Computed values

O vacancy in a stack of amorphous HfO2 and amorphous SiO2 between TiN(001) electrodes with 1.7 more O per nm², 9.1 Å from the electrode's outer plane at interface 1 (with the amorphous HfO2) and 3.2 Å from the boundary between the oxides, in the amorphous HfO2, at a site bonded to 4 Hf, 8.6×10¹³ per cm²
functional: LAK
remark: one site in one model
defect charge state in electronic equilibrium with the electrode: 0.00 e
change in the electrode's Bader electron count caused by the defect: 0.03

an O vacancy in a stack of amorphous SiO2 between TiN(001) electrodes with 1.7 more O per nm², 10.1 Å from the electrode's outer plane at interface 1, in the amorphous SiO2, at a site bonded to 2 Si, 8.6×10¹³ per cm²
functional: HSE
remark: one site in one model
defect charge state in electronic equilibrium with the electrode: 0.00 e
change in the electrode's Bader electron count caused by the defect: 0.00
closest Si-Si approach across the vacancy: 2.60 Å

N on O's site in a stack of amorphous Al2O3 between Mo(110) electrodes with 6.2 more O per nm², 9.0 Å from the electrode's outer plane at interface 1, in the amorphous Al2O3, at a site bonded to 3 Al, 8.9×10¹³ per cm²
functional: HSE
remark: one site in one model
defect charge state in electronic equilibrium with the electrode: -1 e
change in the electrode's Bader electron count caused by the defect: -0.46
shortest interatomic distance from the N atom to a bonded neighbor, Al: 1.74 Å
net atomic charge of N from Bader analysis: -2.39 e

N on O's site in a stack of monoclinic HfO2(010) between TiN(001) electrodes with 3.7 more O per nm², 10.0 Å from the electrode's outer plane at interface 1, in the monoclinic HfO2, at a site bonded to 3 Hf, 9.4×10¹³ per cm²
functional: r²SCAN
remark: one site in one model
defect charge state in electronic equilibrium with the electrode: -1 e
change in the electrode's Bader electron count caused by the defect: -0.43
net atomic charge of N from Bader analysis: -1.66 e
shortest interatomic distance from the N atom to a bonded neighbor, Hf: 1.98 Å

H_i defect in an MIM stack, Pt(111)/a-HfO2/Pt(111), 8.9 Å off the electrode's outermost plane at interface 1, located in a-HfO2, 9.9×10¹³ per cm²
functional: r²SCAN
remark: one site in one model; the charge is unsure
defect charge state in electronic equilibrium with the electrode: 1 e

La on Zr's site in a stack of monoclinic ZrO2(010) between TiN(001) electrodes with 5.5 more O per nm², 8.5 Å from the electrode's outer plane at interface 1, in the monoclinic ZrO2, at a site bonded to 7 O, 9.2×10¹³ per cm²
functional: HSE
remark: one site in one model
defect charge state in electronic equilibrium with the electrode: -1 e
change in the electrode's Bader electron count caused by the defect: -0.35
shortest interatomic distance from the La atom to a bonded neighbor, O: 2.25 Å
net atomic charge of La from Bader analysis: 2.18 e

V_O in TiN(001)/a-Ta2O5/TiN(001) with 5.2 additional O/nm², in amorphous Ta2O5, 10.5 Å from the outermost electrode layer at interface 1, site with 2 Ta nearest neighbours, areal density 8.6×10¹³ cm⁻²
functional: LAK
remark: one site in one model
defect charge state in electronic equilibrium with the electrode: 2 e
change in the electrode's Bader electron count caused by the defect: 0.60

V_O in TaN(001)/a-HfO2/TaN(001) with 4.8 additional O/nm², in amorphous HfO2, 9.6 Å from the outermost electrode layer at interface 2, site with 4 Hf nearest neighbours, areal density 8.0×10¹³ cm⁻²
functional: LAK
remark: one site in one model
defect charge state in electronic equilibrium with the electrode: 0.00 e

V_O defect in a TiN(111)–orthorhombic Hf0.5Zr0.5O2–TiN(111) capacitor with 5.6×10¹⁴ cm⁻² of excess oxygen, in orthorhombic Hf0.5Zr0.5O2, 7.1 Å from the outermost electrode plane at interface 1, site coordinated by 2 Hf and 1 Zr, 6.3×10¹³ cm⁻²
functional: LAK
remark: one site in one model; the oxide holds a little charge at the Fermi level
defect charge state in electronic equilibrium with the electrode: -1 e

vacancy on an O site in a stack of (010)-oriented monoclinic HfO2 between W(110) electrodes, enriched by 5.6 O atoms per square nanometre, in m-HfO2, 4.6 Å from the outermost atomic plane of the electrode at interface 2, coordinated by 3 Hf, 9.4×10¹³ cm⁻²
functional: LAK
remark: one site in one model
defect charge state in electronic equilibrium with the electrode: 1 e
change in the electrode's Bader electron count caused by the defect: 0.43

V_O in TaN(001)/a-Al2O3/TaN(001) with 4.8 additional O/nm², in amorphous Al2O3, 5.9 Å from the outermost electrode layer at interface 1, site with 3 Al nearest neighbours, areal density 8.0×10¹³ cm⁻²
functional: r²SCAN
remark: one site in one model
defect charge state in electronic equilibrium with the electrode: 0.00 e
change in the electrode's Bader electron count caused by the defect: -0.01
closest Al-Al approach across the vacancy: 2.83 Å

H interstitial in a TiN(001)/amorphous Al2O3/TiN(001) stack containing 5.2 additional O per nm², 8.4 Å off the electrode's outermost plane at interface 1, located in a-Al2O3, 8.6×10¹³ per cm²
functional: r²SCAN
remark: one site in one model
defect charge state in electronic equilibrium with the electrode: 1 e
change in the electrode's Bader electron count caused by the defect: 0.37
net atomic charge of H from Bader analysis: 0.62 e
shortest interatomic distance from the H atom to a bonded neighbor, O: 0.980 Å